DFT results

Within r2SCAN meta-GGA, GeS$_{4}$Y$_{5}$ in I4/m, no. 87 is found to have a total magnetic moment per atom of 0.00 μB per atom.
chalcopyrite ZnSiAs2 in I-42d was studied in r2SCAN+rVV10, where its lattice thermal conductivity along the most conductive direction at 300 K (BTE, r2SCAN) equals 23.54 W m⁻¹ K⁻¹.
BaO$_{6}$W$_{2}$ in Cmcm, no. 63 was studied in r2SCAN meta-GGA, where its heat of formation equals -2.58 eV per atom.
Mg$_{2}$Pt in I4/mcm, no. 140 was studied in r2SCAN meta-GGA, where its shear elastic modulus equals 39 GPa and its elastic modulus equals 100 GPa.
Within HSE06 hybrid DFT, Na$_{2}$O$_{4}$PtZn in P2/m, no. 10 is found to have a computed minimum direct energy gap of 3.07 eV.
Within r2SCAN meta-GGA, TiW4 in R-3m is found to have a total magnetic moment per atom of 0.00 μB per atom.
Within HSE06 hybrid DFT, AsCuGeS in R3m, no. 160 is found to have a computed minimum direct energy gap of 0.34 eV, a theoretical density of 4.97 g/cm3 and an E$_{hull}$ (compound itself excluded from the hull) of -32 meV per atom.
Within r2SCAN, quasi-harmonic to first order, CoFeSi$_{2}$ in P2$_{1}$, no. 4 is found to have an average linear CTE at 300 K (r2SCAN) of 8.8 ppm/°C, a r²SCAN mean coefficient of linear thermal expansion (CLTE) between 300 and 1000 K of 10.12 ppm/°C, a mode-averaged Grüneisen parameter at 300 K calculated with the r²SCAN functional of 1.82 and an α$_{V}$ B$_{T}$ (300 K, r²SCAN) of 5.89 MPa/K.
Within r2SCAN meta-GGA, the (310) surface of NTa$_{3}$Zn$_{2}$ in P4$_{1}$32, no. 213 is found to have a work function φ of 4.22 eV.
Al$_{2}$O$_{4}$Zn spinel in Fd-3m, no. 227 was studied in r2SCAN0, where its high-frequency dielectric constant equals 3.02, its lowest optical phonon frequency at Γ equals 201 cm^-1 and its frequency of the highest optical mode at the Γ point (LO–TO splitting included) equals 861 cm^-1.
Within HSE06 hybrid DFT, Cs4V2O7 in C2/m is found to have a computed minimum direct energy gap of 5.17 eV and a computed band-gap energy (incl. SOC) of 5.15 eV.
PbSeSnTe in R3m, no. 160 was studied in QSGW, where its QSGW direct band gap equals 0.53 eV.
Within r2SCAN meta-GGA, Ca$_{3}$Ga$_{2}$N$_{4}$ in C2/c, no. 15 is found to have a lattice thermal conductivity along the a axis at 300 K from the Boltzmann transport equation with r2SCAN of 4.48 W m⁻¹ K⁻¹, a lattice contribution to the thermal conductivity along b at 300 K (Boltzmann transport, r2SCAN meta-GGA) of 4.38 W m⁻¹ K⁻¹, a lattice thermal conductivity along [001] at 300 K obtained by solving the BTE with r2SCAN force constants of 5.23 W m⁻¹ K⁻¹, a Λ$_{50}$ at 300 K (phonon BTE, r2SCAN) of 40.9 nm, an average LTC at 300 K excluding isotope scattering, from r2SCAN Boltzmann transport calculations of 4.73 W m⁻¹ K⁻¹ and a r2SCAN BTE 4ph share of heat-carrying phonon scattering at T = 300 K of 10.5 %.
Within G0W0 from r2SCAN, AlGa$_{3}$N$_{4}$ in Pm, no. 6 is found to have a one-shot GW gap E$_{g}$ to which the spectrum is adjusted of 4.13 eV and a computed G₀W₀ gap of 4.13 eV. Measurements on Al0.25Ga0.75N (alloy, amorphous) find an optical gap of 4.1 eV (film, from transmission cutoff near 300 nm, UV-visible transmission).
Within r2SCAN with the gap of VASP's G0W0 from r2SCAN, with independent particles, F$_{6}$InNi in P-1, no. 2 (gap: G0W0, wavelength: 193, period: 100, width: 30, height: 150) is found to have a thin-film refractive index (n) at λ = 193 nm of 1.98 and an imaginary part of the film's refractive index at 193 nm of 0.53.
Al$_{8}$CaCu$_{4}$ in I4/mmm, no. 139 was studied in r2SCAN meta-GGA, where its atomic volume equals 15.1 Å^3/atom.
The (0001) surface of Co$_{3}$Ge$_{2}$Mn in P-3m1, no. 164 was studied in r2SCAN meta-GGA, where its work function φ equals 4.34 eV.
Within r2SCAN meta-GGA, CoHf$_{2}$In in Fm-3m, no. 225 is found to have a total magnetic moment per atom of 0.00 μB per atom.
Within at 0 K, r2SCAN, Ag$_{2}$AlBS$_{4}$ in I-4, no. 82 is found to have a largest linear electro-optic coefficient at constant strain of 1.89 pm/V, a clamped n³r/ε in the optimal direction (ε parallel to the applied field) of 3.31 pm/V and a largest n³r at constant strain of 28.0 pm/V.
Au$_{2}$O$_{4}$Sr in I4$_{1}$/a, no. 88 (temperature: 300) was studied in HSE06 hybrid DFT, where its largest principal value of the lattice thermal conductivity tensor at 300 K (HSE06, phonon BTE) equals 15.79 W m⁻¹ K⁻¹, its average isotopically pure lattice thermal conductivity at 300 K (BTE, HSE06) equals 13.35 W m⁻¹ K⁻¹, its 4ph share of the total scattering rate of heat-carrying phonons at 300 K (HSE06 phonon BTE) equals 5.4 %, its phonon mean-free-path at a normalised accumulated thermal conductivity of 0.5 at 300 K (Peierls–Boltzmann equation, HSE06) equals 71.8 nm, its a-axis lattice thermal conductivity at 300 K (BTE, HSE06) equals 12.10 W m⁻¹ K⁻¹ and its lattice thermal conductivity κ$_{b}$ at 300 K from HSE06 BTE calculations equals 12.10 W m⁻¹ K⁻¹.
The (11-20) surface of Sr2ZnSbP in P-6m2 was studied in r2SCAN+rVV10, where its γ$_{surf}$ equals 0.33 J/m^2.
Ca$_{4}$Ge$_{4}$In$_{3}$ in C2/m, no. 12 was studied in r2SCAN meta-GGA, where its plasma frequency anisotropy ω$_{p}$,mid/ω$_{p}$,max along the principal axes equals 0.91, its solar absorptivity of a planar surface equals 46 %, its visible light transmittance of a film 200 nm thick equals 0.00 %, its localised surface plasmon Q factor (−ε$_{1}$/ε$_{2}$) for 555 nm light equals 0.00, its R(555 nm) equals 52 % and its polarised reflectance contrast ΔR at 555 nm equals 21 points.
HfSb$_{2}$ScTi$_{2}$ in I4mm, no. 107 was studied in r2SCAN meta-GGA, where its site magnetic moment (max.) equals 0.76 μB, its saturation magnetization equals 0.00 T, its spin polarization ratio at the Fermi energy (absolute value) equals 0.00 % and its energy gain of the FM state over the most stable alternative spin configuration equals -16 meV per magnetic atom.
The (100) surface of Bi$_{5}$Na$_{4}$Sn$_{2}$ in P2/m, no. 10 was studied in r2SCAN+rVV10 (remark: perhaps lowered by a distortion), where its γ$_{surf}$ equals 0.25 J/m^2.